Simulation summary

At the harmonic transition-state theory on r2SCAN+rVV10//rev-vdW-DF2 level, the reaction HCl* + O* → OH* + Cl* on Cu(111) (remark: the same calculation in rev-vdW-DF2 missed its lab check on barriers) shows a log10(kf/s⁻¹) at 200 °C, per site at unit coverages of 12.7, a log10(kf/s⁻¹) at 300 °C, per site at unit coverages of 12.6, a log10(kf/s⁻¹) at 400 °C, per site at unit coverages of 12.6 and a 300 °C reverse rate constant per site at unit coverages, log10(k/s⁻¹) of -2.5.
According to r2SCAN, P trapped at a vacancy in Rh [Fm-3m] (P next to 12 Rh) has a q_Bader(P) of -0.10 e and a volume of the P atom's Bader basin of 13.2 Å3.
According to r2SCAN, the N dopant at the O site of amorphous Ga-Zn-O with cation ratio Ga:Zn = 1:5 (q = -1, nitride configuration, d(N–Ga) = 1.85 Å, d(N–Zn) = 1.94, 1.98, 2.23 Å) (remark: a learned potential made the glass) has a highest harmonic vibrational frequency of the defect atoms (host fixed) of 663 cm⁻¹ and a Bader charge q_Bader of that N of -1.55 e.
According to r2SCAN + one-dimensional multiphonon theory with HSE06 coupling, Mo on Zr's site in monoclinic ZrO2 [P21/c] (net spin 2 μB at charge 0 and 3 μB at charge -1) (remark: from an extrapolated curve; such values missed their lab check badly, and real capture can be far faster) has a direct NMP electron capture cross section, 300 K, charge state 0 of 4.4e-16 cm².
At the HSE06-D3(BJ)//r2SCAN+rVV10 level, the reaction La* + 3 HCl(g) + 2 PMe3(g) → La vacancy holding 3 H + LaCl3(PMe3)2(g) at a top La atom (originally bonded to 6 O) on hexagonal La2O3(0001) with no adsorbed species (lateral cell area of 1.20 nm²) (remark: not checked against measurements; the last uptake includes an O atom's return to its site) shows a net reaction energy per atom removed of -3.34 eV.
At the r2SCAN+rVV10 level, the etch step (*O)3SiH + HF(g) → (*O)3SiF + H2(g) (HF replacing H) on α-cristobalite SiO2(101) with 4.9 Si-H per nm² (periodic slab with a lateral area of 1.63 nm²) (remark: charges from the smooth valence density) shows a transition-state Bader charge q of the reacting silicon atom of 3.21 e and a transition-state Bader charge q of the reacting fluorine atom of -0.78 e.
At the PBE0-D3(BJ) level, the gas-phase reaction [GaMe2(OiPr)]2 → 2 GaMe2(OiPr) (remark: not checked against measurements) shows a dissociation enthalpy (T = 298 K) of 186.6 kJ/mol and a reaction entropy at 298 K and 1 bar of 228 J/(mol K).
At the HSE06 level, a near-interface hydrogen interstitial in HfO2/SiO2/strained Si0.75Ge0.25(001) (lattice-matched in plane to Si) (1.0 Å into the Si0.75Ge0.25 from interface 1, the upper (001) face of Si0.75Ge0.25 against SiO2, bonded to 2 Si at charge +1, bonded to 1 Si at charge -1) (remark: one site in one model) shows a net spin magnetic moment in charge state 0 of 1 μ_B, a H–Si bond length, the shortest bond of the H atom, in charge state 0 of 1.545 Å, an atomic charge of H in the intrinsic atomic orbital basis, charge state 0 of -0.18 e and a Hirshfeld spin population of the most spin-polarized atom, Si, charge state 0 of 0.31 μ_B.
According to r2SCAN, an O atom (bonded to 1 Ga and 3 Zn; 2.99 Å from the defect) at an O vacancy holding two H (charge 0; as two H on metals; the missing O was bonded to 1 Ga and 3 Zn; nearest metals Ga at 1.9 Å, Zn at 2.0 Å, Zn at 2.0 Å, Zn at 2.3 Å and Ga at 3.4 Å) in amorphous In-Ga-Zn-O (In:Ga:Zn = 1:3:6) (remark: such values missed their lab check; a learned potential made the glass) has a C_Q (e²qQ/h) of ¹⁷O of -2.81 MHz and an EFG asymmetry parameter η of 0.16.
At the DLPNO-CCSD(T)/CBS//B3LYP-D4 plus ωB97M-V/SMD solvation level, the aqueous cleavage of the Si-Cl bond of Si(SiH3)3-Cl (a cluster model of silicon after a halogen's etch) by water (3 further explicit waters, in pure water, associative path) (remark: this method missed its lab check; no saddle was found, so a constrained structure stands in for it) shows a G(TS1) − G(separated reactants) for Si–O formation at 25 °C of 26.9 kJ/mol.
According to ωB97M-V//PBE0-D3(BJ) in PySCF, the gas-phase reaction SiH3OCH(CH2N(CH3)2)(CH3) → Hdmap + SiH2 (Hdmap: 1-dimethylamino-2-propanol) (remark: not checked against measurements) has an enthalpy change for the reaction at 298 K of 311.9 kJ/mol.
At the r2SCAN-D4//ωB97X-D3(BJ) level, the product complex of the gas-phase protolysis Al(N(CH3)2)3 + HCOOH → Al(N(CH3)2)2(HCOO) + HN(CH3)2 (singlet) (remark: not checked against measurements) shows an enthalpy relative to the separated reactants at 298 K of -210.7 kJ/mol.
According to RPBE//rev-vdW-DF2, the reaction Ni(dmap)2* + O* → Ni(CH3N(CH2)CH2CH(CH3)O)(dmap)* + OH* on Ni(111) (dmap: 1-dimethylamino-2-propoxide) (remark: this method puts whole depositions too far uphill) has a reaction energy E_rxn, non-interacting separate adsorbates of 0.38 eV.
According to DD-PBE0, N on O's site in amorphous In-Zn oxide (In:Zn = 1:1) (at an O site originally bonded to Zn at 1.86 Å, Zn at 1.88 Å, In at 2.07 Å, Fermi level at the conduction band minimum, against ½N2 and ½O2) (remark: a learned potential made the glass; not checked against measurements, and a related check on crystals missed; a single hole may be bound too weakly; one site in one model) has an energy required to form the defect in charge state 0 of 4.33 eV.
At the HSE06 on r2SCAN geometries level, an O atom (bonded to 3 In and 1 Zn; to 3 In without the defect; 3.74 Å from the defect) at an O vacancy holding two H (charge 0; as two H on metals; the missing O was bonded to 1 In, 1 Ga and 2 Zn; nearest metals In at 1.9 Å, Ga at 2.0 Å, Zn at 2.1 Å, Zn at 2.2 Å and Zn at 3.6 Å) in amorphous In-Ga-Zn-O (In:Ga:Zn = 2:1:1) (remark: such values missed their lab check; a learned potential made the glass) shows a C_Q (e²qQ/h) of ¹⁷O of 4.32 MHz.
At the harmonic transition-state theory on rev-vdW-DF2 level, the reaction SiHI* → SiH* + I* on Si-terminated ZrSi2(021) (axes c < a < b) (remark: this method missed its lab check on barriers) shows a log10(k1/s⁻¹), forward step, T = 200 °C of 11.1, a log10(k1/s⁻¹), forward step, T = 300 °C of 11.3, a log10(k1/s⁻¹), forward step, T = 400 °C of 11.5 and a 300 °C reverse rate constant per site at unit coverages, log10(k/s⁻¹) of 3.0.
At the RPBE on rescaled r2SCAN geometries level, a free-standing 1.83 nm thick (111) film of W [Im-3m] (20 atomic layers) (remark: this method missed its lab check on elements' work functions) shows a work function Φ of 4.04 eV.
At the transition-state theory on optB88-vdW//r2SCAN+rVV10 (no better than guessing on published processes) level, the initial uptake of MoO2Br2 after the inhibitor bis(dimethylamino)dimethylsilane (100 Pa; a full layer wherever it stays) on bare Mo(110) surface versus an amorphous Si3N4 surface with 4.3 NH2 per nm² and 4.3 NH per nm² (10 Pa precursor partial pressure) (remark: r2SCAN+rVV10 missed its lab check on sticking probabilities; first steps on ideal surfaces, not a film's selectivity; one patch of a glass that a learned potential made; the slab has a lower form; this approach missed its lab check on selectivity; uptake on Mo(110) is rough) shows a log10 of the Mo(110)/Si3N4 uptake rate ratio at 250 °C of 0.0, a log10 of the Mo(110)/Si3N4 uptake rate ratio at 400 °C of 0.0 and a log10 of the Mo(110)/Si3N4 uptake rate ratio at 550 °C of 0.1.
According to PBEsol ΔSCF on r2SCAN geometries, the (Al_Si + O_N) complex in β-Si3N4 (charge 0, on the N site with 3 Si at 1.73 Å, atom: O with 2 Si at 1.74 Å and 1 Al at 1.89 Å, part of the defect) (remark: such values missed their lab check) has a ΔEB(O 1s) relative to O_N (q = +1) of -0.92 eV.
According to ωB97M(2)//PBE0-D3(BJ), the gas-phase reaction [ScF3]2 → 2 ScF3 (remark: not checked against measurements) has a dissociation enthalpy (T = 298 K) of 247.0 kJ/mol.
According to ωB97X-D3(BJ), gaseous BMeBr (name: bromo(methyl)boron) has a r(B-C) of 1.551 Å, a r(B-Br) of 1.892 Å and a Br–B–C interatomic angle of 125 °.
At the HSE06 level, AlN (wurtzite), Mg content 8.33% and Si content 8.33% of cation sites (zero external stress, random alloy modelled by one Al40Mg4Si4N48 SQS) shows a longitudinal acoustic velocity along c (open circuit) of 10.90 km/s.
According to r2SCAN, an O atom (neighbours Zn at 2.04 Å (which has 4 O), In at 2.15 Å (5 O), In at 2.18 Å (5 O), In at 2.26 Å (6 O)) in a-In-Zn-O (cation ratio In:Zn = 1:3) (defect-free quenched configuration #4) (remark: not checked against measurements; a learned potential made the glass) has an initial-state contribution to the O 1s binding energy shift from the average over O atoms in the defect-free film of 0.70 eV.
At the HSE06 on r2SCAN geometries level, an O atom (of a hydroxyl; neighbours Ga at 1.98 Å (which has 5 O), Ga at 2.24 Å (5 O), In at 2.27 Å (6 O); H at 0.973 Å; 0.97 Å from the defect) at interstitial H (charge -1; as a hydroxyl; nearest metals Ga at 2.5 Å, In at 2.5 Å, Ga at 2.5 Å, Ga at 2.8 Å and In at 2.9 Å) in a-In-Ga-O (cation ratio In:Ga = 1:5) (remark: such values missed their lab check; a learned potential made the glass; metals trap two of the electrons, and in HSE06 such forms are almost never as stable as charge +1) shows a C_Q (e²qQ/h) of ¹⁷O of -6.44 MHz and an EFG asymmetry parameter η of 0.23.
According to ωB97M-V/SMD//B3LYP-D4 with no outer waters, [TiF3(H2O)3]⁺ in aqueous solution (distorted octahedral singlet complex) has a Wiberg bond order of the Ti–F bond of 0.88, a lowest Ti–O(H2O) WBI of 0.34 and a highest Wiberg bond index (WBI) between Ti and a coordinated water molecule of 0.36.
At the PBE0-D3(BJ) level, the gas-phase reaction BBr3(NH3) → BBr3 + NH3 (remark: this method missed its lab check) shows a bond dissociation enthalpy (BDE) at 298 K of 116.0 kJ/mol and a reaction entropy at 298 K and 1 bar of 152 J/(mol K).
According to r2SCAN+rVV10, wurtzite Al0.75Sc0.25N with Zn on 2.08% of the cation sites and O on 2.08% of the anion sites (stress-free, one quasi-random Al35Sc12ZnN47O cell) has a mean Bader charge on Al atoms of 2.50 e, a mean Bader charge on Sc atoms of 1.89 e, a mean Bader charge on Zn atoms of 1.08 e, a mean Bader charge on N atoms of -2.33 e and a mean Bader charge on O atoms of -1.52 e.
At the r2SCAN-D4//ωB97X-D3(BJ) level, the gas-phase dissociative ionization e⁻ + Hf(tBu)(OMe)3 → Hf(OMe)3⁺ + tBu + 2 e⁻ (remark: not checked against measurements) shows a thermodynamic threshold energy at 0 K of 8.60 eV.
According to PBEsol, CaTiO3 perovskite with 2 Ta on Ti sites and 1 calcium vacancy per 8 f.u. (lowest-energy config. found, stress = 0, SG P1, pseudocubic a ≤ b ≤ c) (remark: not checked against measurements) has a unit-cell dimension a of 3.816 Å, a cell length b of 3.817 Å, a cell length c of 3.846 Å, a V/Z of 55.99 Å3, an average cation–anion–cation bond angle between linked octahedra of 153.7 ° and a max. cell-angle deviation from 90° of 1.2 °.
At the B3LYP-D4/C-PCM level, the third transition state in the aqueous cleavage of the Si-O bond of Si(OH)F2-OSi(OH)3 (a cluster model of SiO2) by HF (3 further explicit waters, etchant at 1 mol/L, associative path; at this point: Si-O breaks) shows a Si(central)–O(leaving) bond length of 2.196 Å and a magnitude of the imaginary wavenumber of 109 cm⁻¹.
At the r2SCAN+rVV10 level, a freestanding Hf0.5Zr0.5O2 membrane with (010) faces and 5 cation layers, derived from the centrosymmetric Pbcn polymorph (4.9 x 5.7 x 5.2 Å reference cell for hkl, interleaved Hf and Zr planes, uncovered surfaces) (remark: not checked against measurements) shows an average cation Bader charge in cation layer 1 (counted from the surface with the higher vacuum level) of 2.60 e, an average cation Bader charge in cation layer 2 (counted from the surface with the higher vacuum level) of 2.67 e, an average cation Bader charge in cation layer 3 (counted from the surface with the higher vacuum level) of 2.68 e, an average cation Bader charge in cation layer 4 (counted from the surface with the higher vacuum level) of 2.67 e and an average cation Bader charge in cation layer 5 (counted from the surface with the higher vacuum level) of 2.60 e.
At the PBEsol level, perovskite SrTiO3 with 3 Sr replaced by Ba in a supercell of 4 formula units (lowest arrangement found, (001) film at +2% biaxial strain, space group Pmm2) (remark: not checked against measurements; for one orientation of the dopants) shows a lowest optical phonon frequency ω(Γ) for the 20-atom cell with no LO-TO correction of 76 cm⁻¹ and a highest zone-centre optical phonon frequency in the 20-atom cell without LO-TO splitting of 778 cm⁻¹.